{"compound": "molybdenum disilicide", "space_group": "I4/mmm", "system": "(001) cleavage through a layer of substitutional As on Si sites, C11b structure, 2.44 As per nm² or 1 per 4 primitive cells of the plane, neutral cell, cut between atomic planes 1.33 Å apart, with Si outermost on both sides", "method": "r2SCAN+rVV10 on r2SCAN geometries", "remark": "not checked against measurements", "change in the relaxed work of separation per As atom (its segregation energy from the crystal to the new surface, negative if it embrittles) [eV]": -1.61, "relative change in the relaxed work of separation (from the pure crystal's) [%]": -11.5, "relaxed work of separation (both faces together) [J/m²]": 4.85}